| formula | symmetry | system | theory | computed band gap [eV] |
|---|---|---|---|---|
| TaWMo2 | Immm | - | HSE12s | 0.0 |
| MoV<sub>2</sub>Si | Ama2 | (110)-oriented surface, film thickness 9.6 Å | PBEsol | 0.0 |